Calculated properties

At the r2SCAN+D3(BJ)+SOC level, V(Se)^{×} (site 3 of 7) in trigonal Ti2Sn2SSe7 [P3m1] (36 atoms per supercell, pure elements as reference) (remark: doubtful: it includes the strain energy of another functional's geometry) shows a formation energy E_f of 1.52 eV.
At the DFT (r2SCAN) level, a neutral Ge vacancy (site 1 of 4) in SnGeSe2 [Cm] (48-atom cell, from the pure elements) shows a formation energy E_f of 0.00 eV.
At the hybrid DFT (HSE06) level, the (10-10) surface plane of trigonal SrCa2O3 [P-3m1] (9.0 Å thick) shows an ionization potential of 3.51 eV.
According to DFT-PBEsol, Te(Cd)^{×} (site 1 of 5) in rhombohedral Cd5Zn2Te7 [R3m] (42 atoms per supercell, pure elements as reference) has a formation energy E_f of 2.21 eV.
According to hybrid DFT (HSE06), a neutral Y-on-Cu antisite in YNiCu [Pmma] (24-atom cell, from the pure elements) (remark: doubtful: it includes the strain energy of another functional's geometry) has a formation energy E_f of 1.80 eV.
According to DFT (r2SCAN), the (110) surface of TaMn [Pm-3m] (12.8 Å film) has an electron work function of 4.76 eV.
At the DFT (r2SCAN) level, the (110) surface plane of tetragonal CaIr2Sn2 [P4/nmm] (6.5 Å thick) shows a surface energy of 1.14 J/m^2.
At the DFT-PBEsol level, a neutral Al vacancy (next to 2 As and 2 Sb) in In3Al3As2Sb4 [Cm] (36-atom cell, from the pure elements) (remark: doubtful: it relaxed to a cell whose proportions differ from the given one's by over 8%) shows a formation energy E_f of 1.85 eV.
At the DFT (r2SCAN) level, V(Al)^{×} (next to 5 Al, 1 Nb, 4 Ni and 4 Ru) in triclinic Nb2Ru3Ni3Al4 [P1] (36-atom host supercell) shows a maximum host-atom displacement of 0.108 angstrom.
According to r2SCAN+rVV10, Hg substituting for Zn in Mg3Sc2Au2Zn [P-4m2] (1 in 4) has a substitution energy E_sub of -0.17 eV.
According to DFT-PBEsol, monoclinic Ca3HfZr2N6 [C2/m] has a V/N of 12.9 Å3/atom.
According to hybrid DFT (HSE06), a (100) film of Ba2Au5Ga (about 10 Å thick (on the ordered crystal's own axes), with Ag for the outermost Au) has an electron work function of 3.43 eV.